Compound; Space group; Case; Theory; Remark; Result; measured
SnS2; -; freestanding sheet, in the unit cell of WS2; DFT (PBE); -; density of states N(E) averaged over approximately E_F ± 0.2 eV 0.530 states/eV per atom; -
rhombohedral RuNiSi4; R-3m; -; DFT (PBE); -; density of states N(E) averaged over approximately E_F ± 0.2 eV 0.346 states/eV per atom; -
rhombohedral TaNb3VN5; R3m; 8 GPa; TPSS; -; density of states N(E) averaged over approximately E_F ± 0.2 eV 0.521 states/eV per atom; -
orthorhombic Ga2B2N3P; Pmm2; 8 GPa; DFT (LDA); -; density of states N(E) averaged over approximately E_F ± 0.2 eV 0.190 states/eV per atom; -
tetragonal BaAl2SnO6; P4/mmm; -; DFT (LDA); -; density of states N(E) averaged over approximately E_F ± 0.2 eV 0.288 states/eV per atom; -
hexagonal HfMoS4; P-6m2; -; DFT (LDA); doubtful; density of states N(E) averaged over approximately E_F ± 0.2 eV 0.149 states/eV per atom; -
rhombohedral BiRuO3; R3m; -; DFT (LDA); -; density of states N(E) averaged over approximately E_F ± 0.2 eV 0.660 states/eV per atom; -
orthorhombic Ru2CuNi; Pmmm; +3% biaxial strain parallel to (001); LAK; -; "density of states N(E) averaged over approximately E_F ± 0.2 eV 0.942 states/eV per atom; average v_F 3.813 10⁵ m/s"; -
WVS2Te2; -; freestanding sheet; DFT (LDA); -; "density of states N(E) averaged over approximately E_F ± 0.2 eV 0.628 states/eV per atom; highest spin magnetic moment among all atomic sites 0.003 Bohr magnetons"; -
fcc Ni; -; +1.6% biaxial strain parallel to (111); DFT (PBE); -; "density of states N(E) averaged over approximately E_F ± 0.2 eV 1.734 states/eV per atom; average v_F 2.702 10⁵ m/s; DOS spin polarization near E_F -79.54 %; highest spin magnetic moment among all atomic sites 0.632 Bohr magnetons; total energy per atom referenced to zero strain 6.684 meV/atom; average in-plane stress (tensile positive) 6.033 GPa"; unstrained Ni (fcc, Fm-3m): ordered moment 0.6 μB (for Ni, 0 K, neutron diffraction)
trigonal Cd2FeClBr5; P3m1; -; DFT (LDA); -; "density of states N(E) averaged over approximately E_F ± 0.2 eV 0.616 states/eV per atom; DOS spin polarization near E_F -100 %; highest spin magnetic moment among all atomic sites 3.354 Bohr magnetons"; -
hexagonal close-packed Lu; -; -; RPBE; -; "density of states N(E) averaged over approximately E_F ± 0.2 eV 1.833 states/eV per atom; average v_F 2.725 10⁵ m/s"; -
ScTaGe4; F222; +1.6% uniaxial strain along [100], other dimensions held; DFT (PBE); -; "density of states N(E) averaged over approximately E_F ± 0.2 eV 0.358 states/eV per atom; total energy per atom referenced to zero strain 2.875 meV/atom; axial stress under uniaxial loading (tensile positive) 3.364 GPa"; -
rhombohedral NiRu; R-3m; -; DFT (PBE); -; "density of states N(E) averaged over approximately E_F ± 0.2 eV 1.400 states/eV per atom; average v_F 3.528 10⁵ m/s"; -
cubic ZrSc3N4; Pm-3m; -; DFT (PBEsol); -; "density of states N(E) averaged over approximately E_F ± 0.2 eV 0.144 states/eV per atom; shear modulus (VRH average) 177.7 GPa; VRH-averaged elastic modulus E 424.5 GPa; c11 485.7 GPa; c12 104.6 GPa; c44 169.6 GPa"; -
PbLaFeTiO6; F-43m; -; DFT (PBEsol); -; "density of states N(E) averaged over approximately E_F ± 0.2 eV 0.395 states/eV per atom; DOS spin polarization near E_F -99.97 %; highest spin magnetic moment among all atomic sites 0.925 Bohr magnetons"; -
tetragonal ZnGeSn2N4; I-4; -; DFT (PBEsol); -; density of states N(E) averaged over approximately E_F ± 0.2 eV 0.155 states/eV per atom; -
A15 V3Pb; Pm-3n; -1.6% uniaxial strain along [111]; DFT (LDA); -; "density of states N(E) averaged over approximately E_F ± 0.2 eV 1.316 states/eV per atom; total energy per atom referenced to zero strain 0.537 meV/atom; axial stress under uniaxial loading (tensile positive) -1.020 GPa"; -
Si2CGe; P-4m2; -3% uniaxial strain along [100], other dimensions held; DFT (PBEsol); -; density of states N(E) averaged over approximately E_F ± 0.2 eV 0.185 states/eV per atom; -
Zr2SiGe; Pmmm; on the lattice of Ti2SiGe; DFT (PBE); -; "density of states N(E) averaged over approximately E_F ± 0.2 eV 0.348 states/eV per atom; average v_F 6.476 10⁵ m/s"; -
tetragonal La2ScTiO6; P4/mmm; 4.5 GPa; DFT (r2SCAN); -; "density of states N(E) averaged over approximately E_F ± 0.2 eV 0.357 states/eV per atom; DOS spin polarization near E_F 57.64 %"; -
orthorhombic VSi; Pnma; -; DFT (r2SCAN); -; density of states N(E) averaged over approximately E_F ± 0.2 eV 0.757 states/eV per atom; -
L21 TiNi2Ga; -; in the unit cell of TiNi2Al; DFT (r2SCAN); -; "density of states N(E) averaged over approximately E_F ± 0.2 eV 0.796 states/eV per atom; average v_F 3.022 10⁵ m/s; highest spin magnetic moment among all atomic sites 0.000 Bohr magnetons"; -
hexagonal PtAu; P-6m2; -1% axial strain in the [0001] direction; WC; -; "density of states N(E) averaged over approximately E_F ± 0.2 eV 0.535 states/eV per atom; average v_F 6.950 10⁵ m/s"; -
orthorhombic Pt3Ag; Cmmm; -; PBE+SOC; -; density of states N(E) averaged over approximately E_F ± 0.2 eV 0.880 states/eV per atom; -
tetragonal Na2TaBiO6; P4/mmm; +1% axial strain in the [100] direction; DFT (PBEsol); doubtful; density of states N(E) averaged over approximately E_F ± 0.2 eV 0.221 states/eV per atom; -
orthorhombic TiSi; Cmmm; +1.5% biaxial strain parallel to (001); DFT (PBE); -; "density of states N(E) averaged over approximately E_F ± 0.2 eV 0.621 states/eV per atom; average in-plane stress (tensile positive) 2.706 GPa"; -
tetragonal CdTiO2S; P4/mmm; -; RPBE; -; "density of states N(E) averaged over approximately E_F ± 0.2 eV 0.138 states/eV per atom; shear modulus (VRH average) 59.23 GPa; VRH-averaged elastic modulus E 150.3 GPa; c11 337.5 GPa; c12 109.7 GPa; c13 33.88 GPa"; -
Fe2PCl; -; sheet; DFT (PBE); -; "density of states N(E) averaged over approximately E_F ± 0.2 eV 0.564 states/eV per atom; DOS spin polarization near E_F -4.44 %; highest spin magnetic moment among all atomic sites 2.549 Bohr magnetons"; -
PdNi7; P2/m; +1.5% biaxial strain in the (001) plane; DFT (PBEsol); -; "density of states N(E) averaged over approximately E_F ± 0.2 eV 1.675 states/eV per atom; DOS spin polarization near E_F -79.44 %; highest spin magnetic moment among all atomic sites 0.681 Bohr magnetons; total energy per atom referenced to zero strain 6.335 meV/atom; average in-plane stress (tensile positive) 6.045 GPa"; -
rhombohedral Hf4C3N; R-3m; -; DFT (r2SCAN); -; density of states N(E) averaged over approximately E_F ± 0.2 eV 0.141 states/eV per atom; -
Pd3Hg; Pm-3m; -; DFT (PBEsol); -; "density of states N(E) averaged over approximately E_F ± 0.2 eV 0.990 states/eV per atom; average v_F 3.524 10⁵ m/s; shear modulus (VRH average) 40.94 GPa; VRH-averaged elastic modulus E 113.9 GPa; c11 202.4 GPa; c12 161.4 GPa"; -